{"formula": "wurtzite AlN", "sg": "P63mc", "case": "Be on Al's site next to Ca on Al's site, charge -1, spin 1/2, about C1 symmetry, nucleus: N with 4 Al at 1.86 to 1.90 Å, 2.82 Å from the atom with the most spin", "xc": "r2SCAN on HSE06 geometries", "quadrupolar coupling constant CQ for nitrogen-14 [MHz]": -0.20, "Voronoi spin population of the atom [electrons]": 0.032}
{"formula": "wurtzite GaN", "sg": "P63mc", "case": "Mn on Ga's site next to interstitial F, charge +1, spin 1, about Cs symmetry, nucleus: N with 1 Mn at 1.91 Å and 3 Ga at 1.94 to 2.06 Å, 1.91 Å from the atom with the most spin", "xc": "r2SCAN on HSE06 geometries", "remark": "may be spin-contaminated", "quadrupolar coupling constant CQ for nitrogen-14 [MHz]": 1.92, "Voronoi spin population of the atom [electrons]": -0.105}
{"formula": "zinc-blende BN", "case": "pair made of substitutional O on the N site and substitutional S on the N site, charge +1, spin 1/2, about Cs symmetry, nucleus: N with 4 B at 1.53 to 1.58 Å, 4.0 Å from the atom with the most spin", "xc": "HSE06", "remark": "this charge is never the stable one; the sign means little, as η is near 1", "quadrupolar coupling constant CQ for nitrogen-14 [MHz]": -0.43, "asymmetry parameter of the electric-field-gradient (EFG) tensor": 0.97}
{"formula": "bixbyite In2O3", "sg": "Ia-3", "case": "pair made of substitutional N on the O site and substitutional Zn on the In site, charge +1, spin 1/2, on the In site with 6 O at a mean 2.19 Å, about C1 symmetry, nucleus: N with 1 O at 1.37 Å and 2 In at 2.27 to 2.29 Å, part of the defect and with the most spin", "xc": "r2SCAN on HSE06 geometries", "quadrupolar coupling constant CQ for nitrogen-14 [MHz]": -5.69, "Voronoi spin population of the atom [electrons]": 0.657}
{"formula": "zircon-type HfSiO4", "case": "pair made of substitutional N on the O site and substitutional N on the O site, charge -1, spin 1/2, about C1 symmetry, nucleus: N with 1 Si at 1.70 Å and 2 Hf at 2.14 to 2.24 Å, part of the defect and with the most spin", "xc": "r2SCAN on HSE06 geometries", "remark": "this charge is never the stable one", "quadrupolar coupling constant CQ for nitrogen-14 [MHz]": 5.08, "Voronoi spin population of the atom [electrons]": 0.718}
{"formula": "β-Si3N4", "case": "substitutional Tc on the Si site, charge -2, spin 1/2, about C1 symmetry, nucleus: N with 2 Si at 1.64 Å and 1 Tc at 2.05 Å, 2.05 Å from the atom with the most spin", "xc": "HSE06", "remark": "the sign means little, as η is near 1", "quadrupolar coupling constant CQ for nitrogen-14 [MHz]": -1.10, "asymmetry parameter of the electric-field-gradient (EFG) tensor": 0.97}
{"formula": "sinoite (Si2N2O)", "case": "pair made of substitutional B on the Si site and a N antisite on the O site, charge -1, spin 1/2, about C1 symmetry, nucleus: N with 1 B at 1.60 Å and 2 Si at 1.71 Å, 2.52 Å from the atom with the most spin", "xc": "r2SCAN on HSE06 geometries", "quadrupolar coupling constant CQ for nitrogen-14 [MHz]": -2.18, "Voronoi spin population of the atom [electrons]": 0.043}
{"formula": "baddeleyite-type HfO2", "case": "pair made of substitutional N on the O site and substitutional Sr on the Hf site, charge +2, spin 1/2, on the O site with 3 Hf at a mean 2.08 Å, about C1 symmetry, nucleus: N with 2 O at 1.34 to 1.38 Å, 3 Hf at 2.44 to 2.91 Å and 1 Sr at 2.99 Å, part of the defect and with the most spin", "xc": "r2SCAN on HSE06 geometries", "quadrupolar coupling constant CQ for nitrogen-14 [MHz]": 5.09, "Voronoi spin population of the atom [electrons]": 0.666}